Calculated properties

HSE predicts that triclinic Co2Ni5Pt3Cu6 (P1) (remark: doubtful: it includes the strain energy of another functional's geometry) has a mixing enthalpy with respect to Cm CoNi4Cu3 and Cm CoPt4Cu3 of -64.68 meV atom⁻¹.